Simulation summary

1. O6OsRuSr (11-20) in P312, No. 149, film 5.3 angstroms in thickness: r2SCAN (remark: doubtful: it includes the strain energy of another functional's geometry) E_surf 0.77 J/m^2
2. Co3Fe (11-20) in R-3m, No. 166, film 4.9 angstroms in thickness: HISS (remark: doubtful: it includes the strain energy of another functional's geometry) E_surf 1.98 J/m^2